Computed values

[TM] Rh7Si in Pmm2, no. 25: N(E) within ~0.4 eV of EF = 1.265 states/eV per atom
[vdW-DF2] melilite-type Ba2CoSi2O7, copper-for-cobalt substitution (CuCo), 1 of 4 replaced: computed width of the largest electronic gap close to EF = 0.958 eV, computed HOMO-LUMO energy gap ΔEHL = 0.049 eV
[rVV10] Bi3SbP4S4 in P1, no. 1: computed VBM–CBM gap = 0.36 eV
[DFT-HSE06] MoZn3 in Pm-3m, neutral Mo-on-Zn antisite, 32-atom cell: N(E) within ~0.4 eV of EF = 0.182 states/eV per atom
[mBEEF] In2TeMoO8 in Cmmm, (010) surface, 3.5 Å film (remark: doubtful): work function = 4.95 eV
[DFT (LDA)] NaBeP in P6_3/mmc, no. 194, neutral phosphorus-on-beryllium antisite defect (PBe), 54-site supercell, all Δμ = 0 relative to the elemental phases (remark: doubtful: it includes the strain energy of another functional's geometry): defect formation enthalpy ΔHf = 1.73 eV
[DFT-HSE06] Cd2Hg3ZnS6 in P3m1, no. 156, arsenic-for-sulfur substitution (AsS) (site 5 of 6), 1 of 24 replaced (remark: doubtful: the run may have ended in a false, metastable or unconverged electronic or spin state): computed width of the largest electronic gap close to EF = 0.827 eV, total spin moment ms of the cell = 0.000 μ_B, largest local spin magnetic moment μ_spin = 0.000 μ_B
[DFT-r2SCAN] TaPtNiCu in I-4m2, no. 119, (100)-oriented surface, 5.7 Å thick film: mean NN distance = 2.582 Å, z_max − z_min of the slab's atomic positions = 3.858 Å, shortest interatomic contact = 2.482 Å
[DFT-r2SCAN] Ga4NP2As in P3m1, no. 156, (11-20)-oriented surface, 3.7 Å thick film: valence band maximum below the vacuum level = 5.86 eV
[SevenNet-0 (machine-learned potential)] CoVS3 in P21/m: formation energy per atom = -0.70 eV/atom
[DFT-r2SCAN] SrTa2O6 in P4/mmm, neutral Ta vacancy, 36-atom cell: total spin moment ms of the cell = 1 μ_B, largest local spin magnetic moment μ_spin = 0.294 μ_B
[optB88-vdW] CaRuPtSi2 in I-4m2, no. 119, germanium-for-silicon substitution (GeSi), 1 of 10 replaced (remark: doubtful: it includes the strain energy of another functional's geometry): ΔE_sub = 0.56 eV